Computed values

rev-vdW-DF2//r²SCAN+rVV10 predicts that tetraisopropoxohafnium adsorbed on a full inhibitor layer of bis(dimethylamino)dimethylsilane (bound by SiMe2(NMe2)2 + H* → SiC4H12N* + C2H7N; 2.1 per nm²), less one molecule per cell, on OH-terminated amorphous SiO2 (4.1 OH nm⁻²) (in-plane cell area 1.45 nm²) (remark: not checked against measurements; crowded by its periodic images; one patch of a glass that a learned potential made; the reference layer relaxed to a lower form; the slab has a lower form) has a molecular ΔE_ads (negative for binding) of -1.08 eV.
r²SCAN+rVV10 gives dicarbonyl(cyclopentadienyl)cobalt adsorbed on a full inhibitor layer of aniline (bound by aniline → C6H6N* + ½ H2; 1.9 per nm²), less one molecule per cell, on clean Ru(0001) surface (in-plane cell area 1.57 nm²) (remark: not checked against measurements) a molecular ΔE_ads (negative for binding) of -4.00 eV.